We ran DD-PBE0 on HSE06 geometries on Ti on Zr's site in monoclinic ZrO2 (P21/c) (charge -2, spin 1, about C1 symmetry, nucleus: Zr with 7 O at 1.98 to 2.32 Å, 3.93 Å from the atom with the most spin) (remark: not checked against measurements) and found that its e²qQ/h (⁹¹Zr) is -33.4 MHz.